DFT results

Calculations on green phase BaHo2CuO5 with r²SCAN yield a m*_h,a of 9.8 m₀, a b-axis hole effective mass of 17 m₀ and a hole eff. mass (c direction) of 33 m₀.
With r²SCAN, we obtain for monoclinic Ba2Ti6O11N2 (space group Cm, no. 8) a b-axis hole effective mass of 2.0 m₀, a hole effective mass m_h* at 3° from the (100) normal of 5.5 m₀ and a hole effective mass at 3° from the c axis of 21 m₀.
With r²SCAN, we obtain for YAcGeO5 (space group C2/c) a hole eff. mass (c direction) of 0.70 m₀ and a b-axis hole effective mass of 34 m₀.
Calculations on orthorhombic NaMoH2F8 (space group Cccm, no. 66) with r2SCAN+U yield a m*_h,a of 36 m₀.
With r²SCAN, we obtain for orthorhombic Ba2CaF6 (space group Immm, no. 71) a b-axis hole effective mass of 10 m₀, a m*_h,a of 20 m₀ and a hole eff. mass (c direction) of 21 m₀.
Calculations on rhombohedral Ca2Fe3Sb(PO4)6 (space group R3, no. 146) with r2SCAN+U yield an in-plane (ab) hole effective mass of 1.7 m₀.
With r2SCAN+rVV10, we obtain for monoclinic Cs2SiSeS2 (space group C2/m, no. 12) a b-axis hole effective mass of 1.9 m₀, a hole effective mass at 14° from the c axis of 4.1 m₀ and a hole effective mass m_h* at 14° from the (100) normal of 8.2 m₀.
With r2SCAN+U, we obtain for tetragonal BaYFe2O5 (space group P4/mmm, no. 123) an in-plane (ab) hole effective mass of 4.9 m₀ and a hole eff. mass (c direction) of 0.70 m₀.
Calculations on K2SrThTe4 (space group P2/m) with r2SCAN+rVV10 yield a b-axis hole effective mass of 0.36 m₀, a hole eff. mass (7° from a) of 1.2 m₀ and a hole effective mass at 7° from the c* axis of 2.9 m₀.
Calculations on orthorhombic NiV2(NH3)2O6 (space group Pnma, no. 62) with r2SCAN+U yield a m*_h,a of 15 m₀, a hole eff. mass (c direction) of 18 m₀ and a b-axis hole effective mass of 23 m₀.
With r2SCAN+U, we obtain for monoclinic Ba3Sr5MnTi7O24 (space group Cm, no. 8) a b-axis hole effective mass of 1.7 m₀, a m*_h,a of 1.7 m₀ and a hole eff. mass (c direction) of 3.2 m₀.
With r2SCAN+rVV10, we obtain for LiUI4Cl2 (space group C2) a hole mass 4° off [101] of 0.93 m₀, a b-axis hole effective mass of 1.6 m₀ and a hole mass 5° off [10−1] of 14 m₀.
With r2SCAN+U, we obtain for monoclinic Ca2MnAl2Si3O13 (space group P2_1/m, no. 11) a b-axis hole effective mass of 6.9 m₀.
With r2SCAN+U, we obtain for monoclinic Na4Co7(PO4)6 (space group Cm, no. 8) a b-axis hole effective mass of 7.3 m₀ and a m*_h,a of 13 m₀.
With r2SCAN+rVV10, we obtain for trigonal Rb2Gd2TeS3 (space group P3m1, no. 156) an in-plane (ab) hole effective mass of 0.56 m₀.
With r²SCAN, we obtain for monoclinic potassium dihydrogen phosphate (KH2PO4) (space group P2_1, no. 4) a b-axis hole effective mass of 44 m₀.